Simulation summary

Q: What does r²SCAN on r²SCAN+rVV10 geometries give for a vacuum-separated Hf0.5Zr0.5O2 (001) slab containing 6 cation planes and constructed from the non-centrosymmetric orthorhombic structure (space group Pca2_1) (polar axis c, Hf and Zr in alternate planes, at +3% biaxial strain, bare, faces named by its polarization as cut) (remark: not checked against measurements; the film left that phase as it relaxed, and what it became depends on the search)?
A: The excess energy per surface area (mean of both faces, relative to the equally strained crystal) is 1.403 J/m², the energy relative to the bulk monoclinic (P21/c) phase without strain is 531.1 meV per cation and the vacuum level at the polarization's positive face minus that at its negative face is 0.00 eV.

Task: estimate the LDA on r²SCAN+rVV10 geometries result for a free-standing (011) film of 8 cation layers cut from polar orthorhombic (Pca21) ZrO2 (polar axis c, with 2 H2O taken up on each face per 38 Å² cell) (remark: not checked against measurements; includes the effect of the field from its faces' net charge; it may have no barrier to the lower form; only metastable).
Answer: excess energy per surface area (mean of both faces, relative to the crystal and free H2O at 0 K) 0.220 J/m² and energy relative to the bulk monoclinic (P21/c) phase and free H2O at 0 K 105.1 meV per cation

Task: estimate the HSE06 on r²SCAN+rVV10 geometries result for a free-standing (001) film of 6 cation layers cut from tetragonal (P42/nmc) HfO2 (indexed on a 3.6 × 3.6 × 5.2 Å cell, with 1 × (O replaced by 2 F) on each face per 25 Å² cell) (remark: not checked against measurements; the film left that phase as it relaxed, and what it became depends on the search).
Answer: excess energy per surface area (mean of both faces, relative to the crystal and free HF and H2O at 0 K) -0.320 J/m², energy relative to the bulk monoclinic (P21/c) phase and free HF and H2O at 0 K 70.2 meV per cation, energy change from the bare film (per O replaced by 2 F, taking up HF and giving off H2O, negative if favorable) -2.616 eV and magnitude of the difference between its faces' vacuum levels 0.00 eV